{"compound": "PbTi2ZrO6", "space_group": "P4/mmm", "method": "DFT-PBEsol", "density [g/cm³]": 7.076, "mean distance to the nearest neighbour [Å]": 2.077, "lattice constant a [Å]": 5.506, "lattice constant c [Å]": 3.794, "mean distance from the Zr site to its 12 nearest neighbours [Å]": 2.666}
{"compound": "AlInS3", "space_group": "Cm", "method": "SevenNet-l3i5+D3(BJ) (machine-learned potential)", "energy of formation [eV/atom]": -0.89}